rMS-RPBEl gives a neutral Sb monovacancy (site 1 of 5) in In6AsSb5 in P4mm (supercell size: 24 atoms) a N(E) within ~0.4 eV of EF of 0.434 states/eV per atom.